DFT results

Calculations on the (110) surface of TiVZn4 [P4/mmm] (3.8 Å film) with DFT (PBEsol) yield a mean distance to the nearest neighbour of 2.552 Å, a distance between the film's outermost nuclei of 2.093 Å and a shortest distance between two atoms of 2.403 Å.

Calculations on CaZnAs(010) surface [#12] (film 4.2 angstroms in thickness) with HSE06 hybrid DFT yield a computed smallest direct gap of 1.167 eV.

Calculations on a neutral cobalt antisite on the tin site in Zr6CoSn2 [#189] (27-atom host supercell, chemical potentials taken from the elemental phases) with PET-OMat-S (machine-learned potential) yield a formation energy of 1.6 eV.

With r2SCAN meta-GGA, we obtain for Sc6As2S [#12] a density of states within about 0.4 eV of the Fermi level of 0.837 states/eV per atom, a shear modulus (Hill average) of 54.06 GPa, a Young's modulus (Hill average) of 133.3 GPa, a Poisson's ratio (Hill average) of 0.233, a longitudinal speed of sound in a polycrystal of 6.161 km/s and a transverse speed of sound in a polycrystal of 3.634 km/s.